Calculated properties

Q: What does PBE+D3 give for a Sn_As center in Ga3AsSb2 [No. 119] (site fraction 1/5)?
A: The ΔE_sub is 0.89 eV.

Task: estimate the PW91 result for a Ge_Si center in MoSiAs [No. 129] (site fraction 1/8) (remark: doubtful: it includes the strain energy of another functional's geometry).
Answer: ΔE_sub 0.55 eV